DFT results

Formula & Space group & System & Functional & Remark & Result \\
\hline
(110)-oriented AlZnLa surface & C2/m, monoclinic & 7.9 Å thick film & LDA & - & electronic density of states near the Fermi level (within about 0.2 eV) 0.832 states/eV per atom \\
Ba2Ca3Ag2 & C2/m & (110) surface, 12.6 Å film & r²SCAN & - & average nearest-neighbor distance 3.160 Å; distance between the top and bottom atomic planes of the slab 11.38 Å; minimum interatomic distance 3.041 Å \\
Sc2Te3 (scandium sesquitelluride) & C2/m, monoclinic & (010)-oriented surface, 6.1 Å thick film & HSEsol & doubtful: it includes the strain energy of another functional's geometry & surface energy 0.45 J/m2 \\
Zn2Cd2S3Se & Fmm2, orthorhombic & point defect Cl_S (site 2 of 2), 1 in every 12 substituted & HSE06 & doubtful: it includes the strain energy of another functional's geometry & ΔE_sub 1.29 eV \\